DFT results

diamond (C), Be on a lattice site next to O on a lattice site, charge +1, spin 1/2, about Cs symmetry, nucleus: C with 3 C at 1.50 to 1.51 Å and 1 Be at 1.75 Å, with the most spin | DD-PBE0 on HSE06 geometries | isotropic ¹³C hyperfine coupling a 61.0 MHz | axial ¹³C hyperfine coupling b (A∥ = a + 2b) 36.5 MHz | net spin on the atom (in its Voronoi cell) 0.293 electrons